{"compound": "Ba1 F2", "space_group": "P-62m, No. 189", "method": "BLYP", "formation energy per atom [eV/atom]": -4.00, "measured": "Ba1 F2 (Fm-3m): formation enthalpy = -1207.1 kJ/mol (298 K)"}
{"compound": "As2 Mo1", "space_group": "C2/m, No. 12", "system": "C2/m symmetry prior to optimization", "method": "DFT (r2SCAN)", "formation energy per atom [eV/atom]": -0.28}
{"compound": "Hg1 Na2 S4 Sn1", "space_group": "I-4, No. 82", "method": "rev-vdW-DF2", "formation energy per atom [eV/atom]": -0.73}
{"compound": "Mg4S2SeTe", "space_group": "R3m", "method": "hybrid DFT (HSE06)", "formation energy per atom [eV/atom]": -1.35}
{"compound": "Au4 Ba1 Ca1 Mg2 Sn2", "space_group": "C222, No. 21", "method": "DFT (PBEsol)", "formation energy per atom [eV/atom]": -0.61}
{"compound": "Ba2 Cd1 In2 O6", "space_group": "C2/m, No. 12", "method": "DFT (PBEsol)", "formation energy per atom [eV/atom]": -1.67}
{"compound": "Ga1 Ge2 Sr1 Zn1", "space_group": "I-4m2, No. 119", "method": "PET-MAD-S 1.6 (machine-learned potential)", "remark": "doubtful: it relaxed to a cell whose proportions differ from the given one's by over 8%", "formation energy per atom [eV/atom]": -0.37}
{"compound": "Al1 C1 Zr6", "space_group": "R-3, No. 148", "method": "DFT (r2SCAN)", "formation energy per atom [eV/atom]": -0.34}
{"compound": "In4AlSb4As", "space_group": "Imm2", "method": "r2SCAN+SOC", "formation energy per atom [eV/atom]": -0.27}
{"compound": "Ca6 S3 Se1 Te2", "space_group": "C2, No. 5", "method": "DFT (LDA)", "remark": "doubtful: it includes the strain energy of another functional's geometry", "formation energy per atom [eV/atom]": -2.02}
{"compound": "Ti2Si3C5", "space_group": "R3m", "method": "DFT (r2SCAN)", "formation energy per atom [eV/atom]": -0.30}
{"compound": "La1 Rh1 Sc1", "space_group": "P4/nmm, No. 129", "method": "DFT (r2SCAN)", "formation energy per atom [eV/atom]": -0.68}
{"compound": "Al6 Sn5", "space_group": "R-3c, No. 167", "method": "DFT (PBEsol)", "formation energy per atom [eV/atom]": 0.14}
{"compound": "ordered Mg0.6Cd0.4O", "space_group": "I4/mmm, No. 139", "method": "hybrid DFT (HSE06)", "remark": "doubtful: it includes the strain energy of another functional's geometry", "formation energy per atom [eV/atom]": -2.03}
{"compound": "Al5 Zn3", "space_group": "Cmmm, No. 65", "method": "DFT (r2SCAN)", "formation energy per atom [eV/atom]": 0.04}
{"compound": "K2Li2PtO4", "space_group": "C2/m", "method": "r2SCAN+D3(BJ)-ATM", "formation energy per atom [eV/atom]": -1.54}
{"compound": "Al2 S1 Se2", "space_group": "I4_1md, No. 109", "method": "r2SCAN+rVV10", "formation energy per atom [eV/atom]": -1.04}
{"compound": "C5 V2 W3", "space_group": "P-6m2, No. 187", "method": "DFT (PBEsol)", "formation energy per atom [eV/atom]": -0.21}
{"compound": "Co1 Ni1 Pt2 Si2", "space_group": "R3m, No. 160", "method": "DFT (PBEsol)", "formation energy per atom [eV/atom]": -0.54}
{"compound": "O1 Ti1 Y3", "space_group": "Pm-3m, No. 221", "method": "hybrid DFT (HSE06)", "remark": "doubtful: it includes the strain energy of another functional's geometry", "formation energy per atom [eV/atom]": -1.12}
{"compound": "kesterite Ag2ZnSiS4", "method": "MS0", "remark": "doubtful: it includes the strain energy of another functional's geometry", "formation energy per atom [eV/atom]": -0.50}
{"compound": "Ag2 Ge1 Hg1 S3 Te1", "space_group": "Cm, No. 8", "method": "SevenNet-0 (machine-learned potential)", "formation energy per atom [eV/atom]": -0.19}
{"compound": "Cu1 Fr2 Li2 Po4 Zn1", "space_group": "C222, No. 21", "method": "PET-MAD-S 1.6 (machine-learned potential)", "formation energy per atom [eV/atom]": -0.70}
{"compound": "Ca1 Sb2 Sr2", "space_group": "P-3m1, No. 164", "method": "vdW-DF3-opt1", "formation energy per atom [eV/atom]": -1.05}